Computed values

P6$_3$/mmc MnTe(0001)/Fm-3m Mg$_2$Sn(111) stack | r²SCAN+rVV10 with HSE06 band edges | valence band lineup (MnTe measured from Mg$_2$Sn): -1.10 eV | conduction band lineup (MnTe measured from Mg$_2$Sn): -0.08 eV
P6$_3$/mmc Ti$_2$GaC(0001)/Pm-3m Pd$_3$Sn(111) | r²SCAN+rVV10 | work per unit area to separate the interface into two free surfaces: 4.19 J m⁻² | closest atomic contact across the interface: 2.45 Å | contact potential difference Φ(Ti$_2$GaC) − Φ(Pd$_3$Sn): 0.02 eV
Ta$_2$O$_5$/GaP heterojunction | DFT-r2SCAN (remark: a learned potential made the glass; this method failed its lab check) | dielectric layer mass density: 6.855 g/cm3 | optical permittivity of the dielectric: 3.909
interface of LaSc$_{0.25}$In$_{0.75}$O$_3$ with La$_{0.5}$Bi$_{0.5}$LuO$_3$ grown on La$_{0.5}$Bi$_{0.5}$LuO$_3$(001) | a dielectric-dependent hybrid + spin-orbit coupling (remark: this method failed a lab check: barrier for electrons) | conduction band lineup (La$_{0.5}$Bi$_{0.5}$LuO$_3$ measured from LaSc$_{0.25}$In$_{0.75}$O$_3$): -0.714 eV